DFT results

a-InGaZnO4, Ga atom (bonded to 5 O; 3.28 Å from the defect) at an O vacancy holding two H (charge 0; as two H on metals; the missing O was bonded to 2 In and 1 Ga; nearest metals In at 2.0 Å, Ga at 2.0 Å, In at 2.9 Å, Ga at 3.6 Å and Ga at 3.9 Å) by r2SCAN (remark: not checked against measurements; a learned potential made the glass; includes a lasting rearrangement of the glass; with the core hole its sign may differ) -> Ga 1s binding energy shift without final-state effects, relative to the Ga average in the defect-free film -0.03 eV, initial-state gallium 1s core-electron binding energy minus that of the same atom without the defect -0.07 eV